First-principles data

[PBEsol] α-cristobalite SiO2(101) slab bearing 4.9 single silanols (≡Si-OH) per square nanometer of surface, band of the O-H stretch of weakly hydrogen-bonded OH bonded to Si (the higher in wavenumber of 2 such; 2 modes per cell) at the reacting site before the step O-H* + SiMe2(NMe2)2 → O-SiMe2(NMe2)* + HNMe2, in-plane cell area of 1.6 nm² (remark: such values missed their lab check in r2SCAN+rVV10): harmonic wavenumber (intensity-weighted mean) = 3589 cm-1